Computed values

formula & system & functional & remark & result \\
\hline
W(110) (clean surface) & reaction HfCp(NMe2)3 → Hf(C5H5)(NMe2)2* + NMe2* (HfCp(NMe2)3 = (cyclopentadienyl)tris(dimethylamido)hafnium) at a full inhibitor layer of N,N-dimethylaniline (bound by PhNMe2 → C8H10N* + ½ H2; 2.0 per nm²), 1.48 nm² surface unit cell & rev-vdW-DF2//r2SCAN+rVV10 & not checked against measurements; from a constrained structure, not a true saddle & apparent barrier (transition state vs. separated reactants) 5.84 eV; activation barrier relative to the adsorbed state 6.66 eV; inhibitor-induced shift in transition-state energy (inhibited minus uninhibited surface, each at its best site) 8.22 eV \\
amorphous HfO2 film surface with an areal OH density of 6.7/nm² & reaction [C4H9S]* + HfI4 → I* + [C4H9S]HfI3 at a full inhibitor layer of butanethiol (bound by BuSH + OH* → C4H9S* + H2O; 3.3 per nm²), 1.19 nm² surface unit cell & HSE06-D3(BJ)//r2SCAN+rVV10 & not checked against measurements; from a constrained structure, not a true saddle; one patch of a glass that a learned potential made & apparent barrier (transition state vs. separated reactants) -0.98 eV; activation barrier relative to the adsorbed state 0.71 eV \\
β-Si3N4(0001) with surface group densities of 6.0 nm⁻² (OH) and 6.0 nm⁻² (NH) & reaction O-[C3H9Si]* + Ru(EtCp)2 → O-Ru(EtCp)* + [C3H9Si]EtCp (Ru(EtCp)2 = bis(ethylcyclopentadienyl)ruthenium) at a full inhibitor layer of (dimethylamino)trimethylsilane (bound by SiMe3(NMe2) + H* → SiC3H9* + C2H7N; 2.0 per nm²), less one molecule per cell,, 1.50 nm² surface unit cell & r2SCAN+rVV10 & not checked against measurements; from a constrained structure, not a true saddle; the slab has a lower form & apparent barrier (transition state vs. separated reactants) 4.68 eV; activation barrier relative to the adsorbed state 5.80 eV \\
a-SiC:H (42 at.% H, Si40C44H60) & reaction Si-CH3 + H2O → Si-OH + CH4 of one molecule with one Si-CH3 bond, at one 1.89 Å bond picked for a low product, with the attacked Si bonded to 3 C and 1 Si, and the leaving C to 3 H and 1 Si at angles of 107°, 107° and 119° to the bond & r2SCAN+rVV10 & barely checked against measurements; the glass is a bond-switching model; probably about 0.2 eV too low, to judge by coupled cluster on molecules & energy of the activated complex relative to the free gas and the bare glass 1.86 eV; transition-state energy above the molecule's lowest state beside the bond 1.42 eV \\